Task: estimate the DFT-r2SCAN result for TmHg3 (P63/mmc, #194).
Answer: formation energy -0.38 eV per atom

Q: What does r²SCAN+U+rVV10 give for cubic BaFeO3?
A: The density is 6.51 g/cm³, the energy above competing phases is 37 meV/atom and the states at Fermi level is 0.15 per eV per atom.
Experimentally, BaFeO3 (perovskite type) has a density of 6.303 g/cm³ (X-ray cell volume).

Task: estimate the r²SCAN+U fit to orders result for FeCl3 (R-3c, #167) (transition: Néel).
Answer: Curie-Weiss temperature by the fit to orders -577 K, magnon bandwidth by the fit to orders 50 meV and magnon speed by the fit to orders 19.8 km/s
In experiments on FeCl3 (R-3), the Curie-Weiss temperature is -11.5 K.

Q: What does r²SCAN+rVV10 give for KBa2CrTe5 (Cmcm)?
A: The formation energy is -1.27 eV per atom.

Task: estimate the DFT-HSE06 result for CuTeI (P4122, #91).
Answer: calculated least direct gap 1.63 eV
In the lab, CuTeI (I41/amd) shows an optical gap of 1.4 eV (single crystal, 298 K, spectral reflectance).

Task: estimate the r²SCAN+rVV10 result for Ta4NiP (P4/mcc, #124).
Answer: magnetic moment 0.00 μB per atom

Q: What does rev-vdW-DF2 give for Hg3ICl (I4mm)?
A: The calculated band gap is 0.92 eV.

Task: estimate the r²SCAN+U result for SiO2 (P63/mmc) (no spin).
Answer: density 1.00 g/cm³
When SiO2 (amorphous, fused quartz) is measured, the density is 2200 kg/m³ (298 K).